Simulation summary

SrCuGe(110) surface (space group I41md), 4.6 Å thick / HSE / electronic DOS in a window of about ±0.2 eV centered on the Fermi energy 0.299 states/eV per atom
CrTi2ZrN4(11-20) surface (space group R3m), 4.6 Å thick / r²SCAN / electronic DOS in a window of about ±0.2 eV centered on the Fermi energy 0.182 states/eV per atom / spin polarization near EF -35.01 % / maximum site-projected spin moment 3.265 Bohr magnetons
Pd2NiGe4 (space group R-3m) / optPBE-vdW / electronic DOS in a window of about ±0.2 eV centered on the Fermi energy 0.407 states/eV per atom
SrAl (space group R-3m) / r²SCAN / electronic DOS in a window of about ±0.2 eV centered on the Fermi energy 0.504 states/eV per atom / mean magnitude of the group velocity on the Fermi surface 3.389 10⁵ m/s
Ir2Co4Pt(100) surface (space group Imm2), 3.9 Å thick / DFT-LDA / electronic DOS in a window of about ±0.2 eV centered on the Fermi energy 1.781 states/eV per atom / spin polarization near EF -29.53 % / maximum site-projected spin moment 1.810 Bohr magnetons
Ba3Ga2Ge2(010) surface (space group Immm), 10.0 Å thick / GGA-PBEsol / electronic DOS in a window of about ±0.2 eV centered on the Fermi energy 0.673 states/eV per atom
PtPd5Ag4 (space group P4/mmm) / HSE12s (remark: doubtful) / electronic DOS in a window of about ±0.2 eV centered on the Fermi energy 0.523 states/eV per atom
Mg3VRh4(110) surface (space group P4/mmm), 10.8 Å thick / GGA-PBEsol / electronic DOS in a window of about ±0.2 eV centered on the Fermi energy 0.697 states/eV per atom / maximum site-projected spin moment 0.000 Bohr magnetons
Sc4Co2Cu (space group R-3m) / GGA-PBEsol / electronic DOS in a window of about ±0.2 eV centered on the Fermi energy 0.709 states/eV per atom
Rh2In2Sn(100) surface (space group P4/mbm), 7.1 Å thick / v2-sregTM / electronic DOS in a window of about ±0.2 eV centered on the Fermi energy 0.644 states/eV per atom
Pd6SnSb2 (space group P-62m), (10-10) surface, 6.4 Å film / GGA-PBEsol / electronic DOS in a window of about ±0.2 eV centered on the Fermi energy 0.510 states/eV per atom
Ca2Pd6Ga(001) surface (space group C2/m), 17.6 Å thick / MS-PBEl / electronic DOS in a window of about ±0.2 eV centered on the Fermi energy 0.409 states/eV per atom